Simulation summary

EtCOOH adsorbed on α-quartz SiO2(0001) with 9.7 geminal silanols per nm², molecular adsorption, coverage 0.70 nm⁻² by r²SCAN+rVV10 → shortest O-H···O hydrogen bond length, from the adsorbate's H to the acceptor 1.65 Å, maximum adsorption-induced C–O bond length change -0.045 Å, maximum adsorption-induced O–H bond length change 0.032 Å